DFT results

Compound & Symmetry & Functional & Energy of mixing from SnGe3 and SnSi3 in the R3m structure [meV/atom] \\
\hline
ordered Sn0.25Si0.625Ge0.125 & Pm & RPA@r2SCAN & 7.806 \\